Calculated properties

With harmonic transition-state theory on r2SCAN+rVV10//rev-vdW-DF2, we obtain for the reaction Al(CH3)2ClF* + TiF3* → Ti(CH3)F3* + Al(CH3)ClF* on Al-terminated Al3Ti(110) (remark: the same calculation in rev-vdW-DF2 missed its lab check on barriers; may include the slab's own magnetism; a lower minimum lies just before the saddle) a log10 of the forward reaction rate per site in s⁻¹ at unit coverages and 200 °C of -0.8, a log10 of the forward reaction rate per site in s⁻¹ at unit coverages and 300 °C of 1.5 and a log10 of the forward reaction rate per site in s⁻¹ at unit coverages and 400 °C of 3.2.
With r2SCAN-D4/SMD//B3LYP-D4, we obtain for the aqueous reaction NH3 + Si(NH2)3(N(SiH3)2) → Si(NH2)4 + SiH3(NHSiH3) (undissociated molecules at 1 mol/L in pure water, no explicit solvent) (remark: checked against only a few measurements) a ΔG of reaction (25 °C) of 10.6 kJ/mol.
With rev-vdW-DF2 on r2SCAN+rVV10 geometries, we obtain for one HCl molecule in porous organosilicate glass (SiCOH) with two methyl groups to three Si (modelled as Si27C18O45H54) (at one cell's bottleneck, centred 3.18 Å from the nearest atom of the undisturbed glass, closest contact H to H 2.12 Å) (remark: not checked against measurements; the glass is a bond-switching model; the top is approximate, as no saddle converged) an activation energy for permeation, from the gas phase to the top of the easiest path through the glass of -0.17 eV and a diffusion barrier (highest point on the lowest-barrier path through the glass, relative to the lowest-energy site) of 0.27 eV.
With rev-vdW-DF2//r2SCAN+rVV10, we obtain for iPrOH adsorbed on hydroxylated monoclinic ZrO2(-111), with 4.5 bridging OH per nm² (coverage 0.75 per nm², intact) (remark: not checked against measurements; a bond of the surface opens) an E_ad (negative values indicate attraction to the surface) of -1.23 eV.
Calculations on one HF molecule on free-standing pristine monolayer 1H-MoS2 with rev-vdW-DF2 on r2SCAN+rVV10 geometries (remark: r2SCAN+rVV10 missed its lab check on the few such cases measured) yield a physisorption binding energy E_b (negative for a bound state) of -0.152 eV.
Calculations on the Be–Ge pair (neutral atoms, isolated) (lowest electronic state found, head-on collision, by centre-of-mass energy) with scalar-relativistic MP2 (remark: not checked against measurements) yield a r_min at 1000 eV of 0.3066 Å and a r_min at 3000 eV of 0.1855 Å.
With rev-vdW-DF2, we obtain for *CH₂NH₂ → *CH₂ + *NH₂ on the Si-terminated (110) facet of Mo₃Si (remark: not checked against measurements) a reaction energy for separately adsorbed reactants and products of -0.23 eV.
Calculations on a Si DB with three O nearest neighbours near the Si(001)/SiO₂ interface (model #3) (3.6 Å into the amorphous SiO2 from interface 2, total charge 0, reaction: Si• + HCl → Si-Cl + H) with LC-ωPBE + transition-state theory with a kT/h prefactor (remark: one path at one site in one model; the released atom ends up bonded, not free; not checked against measurements) yield a log10 of the ZPE-corrected forward rate constant in s⁻¹ at 125 °C of 7.0 and a log10 of the ZPE-corrected forward rate constant in s⁻¹ at 400 °C of 9.7.
With r2SCAN, we obtain for a Zn atom (bonded to 4 O; 3.44 Å from the defect) at interstitial H (charge -1; as H on metal; nearest metals Zn at 1.6 Å, Zn at 1.7 Å, Zn at 3.0 Å, Ga at 3.1 Å and Zn at 3.2 Å) in am-InGaZnO₄ (remark: such values missed their lab check; a learned potential made the glass; usually not the lowest form at this charge) a nuclear quadrupole coupling constant C_Q of ⁶⁷Zn of -19.3 MHz and an EFG asymmetry parameter η of 0.67.
With optB88-vdW//rev-vdW-DF2, we obtain for SiH₃I(a) → SiH₂I(a) + H(a) on NiSi(111)-Ni/Si (remark: the same calculation in rev-vdW-DF2 missed its lab check; DFT didn't follow the whole path) an activation barrier relative to the adsorbed reactant of 0.37 eV and an E_TS relative to the gas-phase reactant of -0.21 eV.
With PBEsol ΔSCF on HSE06 geometries, we obtain for an added C atom (bonded to 1 C at 1.36 Å and 2 Si at 1.78 Å; 6.1 Å into the 4H-SiC from the interface at the C face (000-1) of 4H-SiC) at interstitial C (charge 0; spin moment 2 μB; 6.1 Å into the 4H-SiC from the interface at the C face (000-1) of 4H-SiC) in a stack of 4H-SiC/SiO₂ heterostructure formed on the polar faces (remark: atoms' shifts narrowly missed their lab check; one small model of the interface) a C 1s binding energy shift due to initial-state effects, relative to the line averaged over the 4H-SiC interior before the defect is introduced of -0.34 eV and a screening contribution to the C 1s binding-energy shift, referenced to the average peak position inside the 4H-SiC without the defect of -0.08 eV.
Calculations on polar orthorhombic (Pca21) ZrO2 with Si on 3.12% of the cation sites and uncompensated vacancies on 3.12% of the O sites (stress-free, one quasi-random Zr31SiO62 cell, single domain, axis 1 the long one and 3 along the polarization as counted from fluorite) with PBEsol (remark: not checked against measurements) yield an e33 piezoelectric coefficient of -1.92 C/m2, an e31 piezoelectric coefficient of -1.25 C/m2, an e32 piezoelectric coefficient of -1.46 C/m2, an e15 piezoelectric coefficient of -0.20 C/m2 and an e24 piezoelectric coefficient of 0.85 C/m2.
Calculations on the breaking of the In-As bond in a cluster model of InAs, In(OH)₂(H₂O)-AsH₂, on reaction with HCl in the aqueous phase (3 further explicit waters, etchant at 1 mol/L, its parts already together, a path on which the metal first binds the new group) with ωB97M-V/SMD//B3LYP-D4 (remark: this method missed its lab check; includes the metal's uptake of water; the metal may hold too few waters) yield a Gibbs free energy of the product complex relative to the separated reactants at 25 °C of -17.1 kJ/mol.
Calculations on perovskite (SrTiO₃)_4 containing 3 substitutional Ba at Sr positions (lowest arrangement found, (001) film clamped to the lattice of SrRuO3, space group P4mm, pseudocubic axes a ≤ b) with PBEsol (remark: not checked against measurements; for one orientation of the dopants; omits the quantum motion that keeps real SrTiO3 non-polar; includes local shifts around the defects) yield a site-averaged Ti polar displacement δ_a of 0.000 Å, a mean Ti polar displacement along the b axis of 0.000 Å and an average polar displacement of Ti along c of 0.170 Å.
Calculations on cobalt in an interstitial position (Coᵢ) in wurtzite gallium nitride (space group P6₃mc, no. 186) (in the lowest form on its migration path) with r2SCAN (remark: the supercell may bias an open shell's anisotropy; not checked against measurements) yield a lowest eigenvalue of the elastic dipole tensor in charge state +2, with the Fermi level at the VBM (positive for lattice expansion) of 9.3 eV, an intermediate principal double-force moment of the defect (elastic dipole, positive = expansive), charge +2, Fermi level at the top of the valence band of 17.4 eV and a maximum eigenvalue of the elastic dipole tensor P_ij for q = +2 and E_F = E_VBM (positive = expansive) of 17.4 eV.
With B2GP-PLYP-D3(BJ)//ωB97X-D3(BJ), we obtain for the RuOCl + Cl⁻ channel of DEA to gaseous RuOCl₂ (remark: not checked against measurements; a ground state's spin is unsure) a thermodynamic threshold (T = 0 K) of 0.24 eV.
With ωB97M-V//ωB97X-D3(BJ), we obtain for gaseous In(O)H (name: hydridooxoindium) an O 2p weight in the hole orbital created by vertical ionization of 87 %, an In 5p weight in the hole orbital created by vertical ionization of 10 % and an rms radius of the hole orbital for vertical ionization of 1.1 Å.
With r2SCAN+rVV10//rev-vdW-DF2, we obtain for protonation of adsorbed acac by CH₃OH* to form Hacac* and CH₃O* on Ni(111) (Hacac: acetylacetone (enol), acac: acetylacetonate) (remark: the same calculation in rev-vdW-DF2 missed its lab check) an activation energy E_a (reference: reactants adsorbed separately) of 0.15 eV.
With r2SCAN on r2SCAN+rVV10 geometries, we obtain for a Mo atom (in C8H18MoN2; bonded to 2 N, and to O of the surface) of the adsorbed product of the step O-Mo(NtBu)2(NMe2)* + H → O-Mo(NtBu)2* + HNMe2 (earlier: Mo(NtBu)2(NMe2)2 binds at O-H and loses NMe2 as HNMe2) on α-cristobalite SiO₂(101) surface with 4.9 single silanol groups per nm² (coverage 0.61 per nm²) (remark: the product may have lower forms) a Mo Bader charge (ground state) of 1.97 e, an atoms-in-molecules (AIM) charge on Mo with the core vacancy present and its charge counted of 1.79 e, a ground-state spin moment on the molybdenum atom of 0.84 μ_B, a μ_spin(Mo) with the core hole of 0.91 μ_B and an increase in the adsorbate's Bader electron population with the core hole (an overestimate of the charge transfer) of 0.27.
Calculations on the reaction Ru(tmm)(CO)3 → Ru(tmm)(CO)2* + CO (Ru(tmm)(CO)3 = tricarbonyl(trimethylenemethane)ruthenium) at a full inhibitor layer of butylphosphonic acid (bound by BuPO3H2 + OH* → PC4H10O3* + H2O; 5.4 per nm²), less one molecule per cell, on amorphous Al₂O₃ with 7.2 OH/nm² (1.11 nm² cell, gas at 10 Pa) with transition-state theory on ωB97M-V//r2SCAN+rVV10 (remark: not checked against measurements; a structure isn't fully relaxed; from a constrained structure, not a true saddle; one patch of a glass that a learned potential made; other bonds change too; the reference layer relaxed to a lower form; the slab has a lower form; with estimated vibrations) yield a log k (base 10, k in s⁻¹) for the surface reaction from the adsorbed state at 250 °C of -47.2.
Calculations on an O vacancy holding one H (charge 0; as H on metal; the missing O was bonded to 2 Ga and 1 Zn; nearest metals Zn at 1.8 Å, Ga at 1.8 Å, Ga at 2.4 Å, Ga at 3.0 Å and Ga at 3.3 Å) in amorphous Ga-Zn oxide (Ga:Zn = 2:1) with r2SCAN (remark: not checked against measurements; a learned potential made the glass; this form is never the stable one in HSE06) yield a square root of the second central moment of the full EPR spectrum due to In, Ga and H hyperfine interactions of 67.6 mT, a standard deviation of the full EPR spectrum due to In, Ga and H hyperfine splittings excluding the largest-contributing nucleus of 3.3 mT and an unpaired-spin participation ratio relative to the cell size (about 170 atoms) of 0.041.
Calculations on carbon (space group Fd-3m, no. 227) (in tension along [100], other stresses relaxed) with r2SCAN yield a Young's modulus E in the linear elastic regime of 1093 GPa.
With ωB97M-V//ωB97X-D3(BJ), we obtain for the gas-phase silylation Ru(Me-amd)2(CO)2 + Si2H6 → Ru(Me-amd)(SiH3)(CO)2 + SiH3N(C(CH3)(NCH3))(CH3) (Me-amd: N,N'-dimethylacetamidinate) a quantum tunnelling correction factor at 100 °C from the Eckart model for the highest transition state of 1, a quantum tunnelling correction factor at 200 °C from the Eckart model for the highest transition state of 1, a quantum tunnelling correction factor at 300 °C from the Eckart model for the highest transition state of 1 and a quantum tunnelling correction factor at 400 °C from the Eckart model for the highest transition state of 1.
With HSE06, we obtain for ruthenium in an interstitial position (Ruᵢ) in cubic perovskite strontium titanate (remark: a lower state may be missing; a further charge may be stable; this method missed its lab check) a maximum stable charge state, q_max of 4 e and a minimum stable charge state of 0.00 e.
Calculations on the reaction N-H* + HfCp(NMe2)3 → N-Hf(C5H5)(NMe2)2* + HNMe2 (HfCp(NMe2)3 = (cyclopentadienyl)tris(dimethylamido)hafnium) at a full inhibitor layer of acetylacetone (enol) (bound by Hacac + NH2* → C5H7O2* + NH3; 3.4 per nm²), less one molecule per cell, on a-Si₃N₄ with 4.3 NH₂/nm² and 4.3 NH/nm² (1.16 nm² cell) with r2SCAN+rVV10 (remark: not checked against measurements; its edge-sharing tetrahedra may be unusually reactive; one patch of a glass that a learned potential made; the slab has a lower form) yield an E(separated products) − E(separated reactants) of 0.65 eV.
Calculations on the gas-phase reaction Ir(acac)3 + HF → IrF(acac)2 + Hacac (acac: acetylacetonato) with transition-state theory on ωB97M(2)//PBE0-D3(BJ) (remark: not checked against measurements; the saddle lies below the separated products; the barrier from the reactants' complex may be much higher) yield a base-10 logarithm of the per-molecule reaction rate in s⁻¹ at 200 °C and p(co-reactant) = 100 Pa of -9.9, a base-10 logarithm of the per-molecule reaction rate in s⁻¹ at 300 °C and p(co-reactant) = 100 Pa of -7.6 and a base-10 logarithm of the per-molecule reaction rate in s⁻¹ at 400 °C and p(co-reactant) = 100 Pa of -6.0.
Calculations on the Ga–Tc pair (neutral atoms, isolated) (lowest electronic state found, relative to the separate atoms) with scalar-relativistic ωB97M-V (remark: not checked against measurements) yield an interaction energy at a separation of 1.3 Å of 37.63 eV, an interaction energy at a separation of 1.4 Å of 24.00 eV, an interaction energy at a separation of 1.5 Å of 14.96 eV, an interaction energy at a separation of 1.6 Å of 8.748 eV, an interaction energy at a separation of 1.8 Å of 2.387 eV and an interaction energy at a separation of 2 Å of -0.332 eV.
Calculations on Na on Pb's site in tetragonal PbTiO3 (space group P4mm) (with the pure elements as reservoirs) with HSE06 (remark: not checked against measurements) yield a formation energy with the Fermi level at midgap of -1.34 eV, a favoured charge state with the Fermi energy at the middle of the band gap of -1 e and a formation energy (charge -1, Fermi level at VBM) of 0.23 eV.
Calculations on Ag_6 cluster on the bare WC(0001) surface with W as the outermost layer (unreacted with the surface) with RPBE (remark: the same calculation in r2SCAN+rVV10 missed its lab check; a larger cell may hold a lower, longer shape) yield an energy of the heaped or upright form less the flat-lying form of 0.27 eV.
With PBEsol (partly with r2SCAN force constants) + T-matrix and Boltzmann transport, we obtain for an yttrium dopant on an indium site (YIn) in bixbyite indium oxide (C2-symmetric In site, neutral, 1e20 defects/cm³) (remark: the same calculation in r2SCAN missed its lab check) an average phonon-defect relaxation rate 1/τ at 0.5 THz, mass mismatch only of 0.00086 ns⁻¹, an average phonon-defect relaxation rate 1/τ at 1 THz, mass mismatch only of 0.014 ns⁻¹, an average phonon-defect relaxation rate 1/τ at 1.5 THz, mass mismatch only of 0.072 ns⁻¹, an average phonon-defect relaxation rate 1/τ at 2 THz, mass mismatch only of 0.25 ns⁻¹, an average phonon-defect relaxation rate 1/τ at 3 THz, mass mismatch only of 1.7 ns⁻¹ and an average phonon-defect relaxation rate 1/τ at 4 THz, mass mismatch only of 6.1 ns⁻¹.
Calculations on the reaction P-O + H2 → P-H + H-O of one molecule with one P-O bond in amorphous phosphosilicate with a 1:8 phosphorus-to-silicon atom ratio (represented by Si₃₂P₄O₇₄) (at one 1.58 Å bond picked for a low transition state, with the attacked P bonded to 4 O, and the leaving O to 1 P and 1 Si at an angle of 143° to the bond, with the molecule beside it, before it reacts) with r2SCAN+rVV10 (remark: the glass is a bond-switching model) yield a distance between the attacked P and the leaving O of 1.58 Å, a P(attacked)–H(attacking, from the molecule) distance of 3.83 Å, an interatomic distance between the reacting molecule's attacking H and the migrating H of 0.75 Å and a leaving O–transferred H separation of 4.32 Å.
Calculations on an O atom (bonded to 2 Ga and 2 Zn; 3.46 Å from the defect) at an O vacancy holding one H (charge -1; as H on metal; the missing O was bonded to 1 In, 2 Ga and 1 Zn; nearest metals Zn at 1.5 Å, Ga at 1.8 Å, Ga at 2.1 Å, Zn at 2.6 Å and In at 3.6 Å) in amorphous InGaZnO_x (In/Ga/Zn molar ratio 2/3/1) with HSE06 on r2SCAN geometries (remark: such values missed their lab check; a learned potential made the glass; metals trap two of the electrons, and in HSE06 such forms are almost never as stable as charge +1) yield a ¹⁷O NMR quadrupolar coupling parameter C_Q of -3.34 MHz.